Lu₂ScCuO₆ (space group P1̄, #2) / HSE06 / atomic volume 11.9 Å3/atom
Ge9C (space group R3m), Si substituting for Ge (site 8 of 9), 1 in 36 / PET-MAD-S 1.6 (machine-learned potential) / substitutional energy -0.40 eV